Within DD-PBE0 on HSE06 geometries, a nearest-neighbor Ca_Al–Ti_Al pair in wurtzite AlN (charge +1, spin 1/2, about C1 symmetry, nucleus: N with 4 Al at 1.85 to 1.90 Å, 2.77 Å from the atom with the most spin) is found to have an isotropic ¹⁴N hfcc of 4.11 MHz, a dipolar hyperfine coupling T of ¹⁴N (A∥ = A_iso + 2T) of 3.71 MHz, a ¹⁴N nuclear quadrupole coupling constant of -0.10 MHz and a Voronoi spin population of the atom of 0.064 electrons.
Cd on Ga's site next to In on Ga's site in wurtzite GaN in P63mc (charge 0, spin 1/2, about Cs symmetry, nucleus: N with 3 Ga at 1.94 to 1.95 Å and 1 Cd at 2.25 Å, with the most spin) was studied in PBEsol on HSE06 geometries, where its isotropic ¹⁴N hfcc equals 8.21 MHz, its dipolar hyperfine coupling T of ¹⁴N (A∥ = A_iso + 2T) equals 12.5 MHz, its ¹⁴N nuclear quadrupole coupling constant equals 1.11 MHz and its Voronoi spin population of the atom equals 0.262 electrons.
A nearest-neighbor N_B–V_B pair in hexagonal BN (at the measured lattice, charge -2, spin 1/2, about C1 symmetry, nucleus: N with 1 N at 1.29 Å and 1 B at 1.43 Å, 1.29 Å from the atom with the most spin) was studied in HSE06 hybrid DFT, where its isotropic ¹⁴N hfcc equals 6.43 MHz, its dipolar hyperfine coupling T of ¹⁴N (A∥ = A_iso + 2T) equals 15.1 MHz, its ¹⁴N nuclear quadrupole coupling constant equals -5.48 MHz, its EFG asymmetry parameter η equals 0.65, its Voronoi spin population of the atom equals 0.280 electrons and its net s-electron spin within the atom's projector augmented-wave sphere equals 0.005 electrons.